DFT results

Q: What does r²SCAN with HSE06 band edges give for a Cr₃Si/3C-SiC (100) Schottky contact (remark: this method failed its lab check)?
A: The n-type Schottky barrier is 0.23 eV and the p-type Schottky barrier is 1.99 eV.